DFT results

SiO2, recoiling Si atom, α-quartz structure, bonded to 4 O, 180-atom cell at 0 K, kicked along [-0.06 -0.94 1 0.29], 48° from pointing at a bonded neighbour, on a line that passes 1.2 Å from the O atom 1.1 Å ahead, one trajectory after a recoil of 35.7 eV
functional: r2SCAN molecular dynamics
recoil atom kinetic energy after 3.59 fs: 29.18 eV
recoil atom kinetic energy after 5.07 fs: 25.22 eV
recoil atom kinetic energy after 7.46 fs: 20.97 eV
recoil atom kinetic energy after 11.05 fs: 17.88 eV
recoil atom kinetic energy after 17.09 fs: 13.79 eV
recoil atom kinetic energy after 25.19 fs: 10.09 eV